amorphous In-Ga-Zn oxide (In:Ga:Zn = 5:1:6), In atom (bonded to 6 O; 3.44 Å from the defect) at an O vacancy (charge +2; the missing O was bonded to 2 In and 2 Zn; nearest metals In at 2.2 Å, Zn at 2.5 Å, Zn at 2.5 Å, Zn at 2.9 Å and Zn at 3.2 Å) by r²SCAN (remark: such values missed their lab check, which had only other elements; a learned potential made the glass; includes a lasting rearrangement of the glass) => quadrupole coupling C_Q of ¹¹⁵In 149 MHz, field-gradient asymmetry η 0.85
amorphous In-Ga oxide (In:Ga = 2:1), In atom (bonded to 5 O; 2.86 Å from the defect) at an O vacancy holding two H (charge +2; as one H on metal and a hydroxyl; the missing O was bonded to 2 In and 2 Ga; nearest metals Ga at 1.9 Å, In at 2.2 Å, In at 2.3 Å, Ga at 3.3 Å and Ga at 3.5 Å) by r²SCAN (remark: such values missed their lab check, which had only other elements; a learned potential made the glass) => quadrupole coupling C_Q of ¹¹⁵In -159 MHz, field-gradient asymmetry η 0.19
amorphous 10:1:1 indium-gallium-zinc oxide, In atom (bonded to 5 O and 1 H; to 6 O without the defect; 2.14 Å from the defect) at an O vacancy holding one H (charge +1; as H on metal; the missing O was bonded to 3 In and 1 Ga; nearest metals Ga at 1.8 Å, In at 2.2 Å, In at 2.5 Å, In at 2.8 Å and In at 3.6 Å) by r²SCAN (remark: such values missed their lab check, which had only other elements; a learned potential made the glass; the structure isn't a minimum in HSE06) => quadrupole coupling C_Q of ¹¹⁵In -199 MHz, field-gradient asymmetry η 0.89
amorphous In-Zn oxide (In:Zn = 2:1), In atom (bonded to 5 O; to 6 O without the defect; 3.81 Å from the defect) at an O vacancy holding one H (charge +1; as H on metal; the missing O was bonded to 2 In and 2 Zn; nearest metals Zn at 1.8 Å, Zn at 2.0 Å, In at 2.1 Å, In at 3.0 Å and In at 3.7 Å) by r²SCAN (remark: such values missed their lab check, which had only other elements; a learned potential made the glass; includes a lasting rearrangement of the glass) => quadrupole coupling C_Q of ¹¹⁵In -201 MHz, field-gradient asymmetry η 0.47